{"compound": "Mn2Pd6Ag(001) surface", "space_group": "C2/m, No. 12", "system": "7.8-Å-thick slab", "method": "GGA-PBEsol", "remark": "not the ground state", "surface energy γ [J m⁻²]": 2.1}
{"compound": "MgHf2Zr(110) surface", "space_group": "P4mm, No. 99", "system": "10.9-Å-thick slab", "method": "r2SCAN+SOC", "remark": "doubtful: it includes the strain energy of another functional's geometry", "surface energy γ [J m⁻²]": 1.7}
{"compound": "Rb3OI(11-20) surface", "space_group": "P6_3/mmc, No. 194", "system": "7.7-Å-thick slab", "method": "r2SCAN+D4", "surface energy γ [J m⁻²]": 0.2}
{"compound": "AgCuF6(10-10) surface", "space_group": "R-3, No. 148", "system": "6.1-Å-thick slab", "method": "GGA-PBEsol", "surface energy γ [J m⁻²]": 0.5}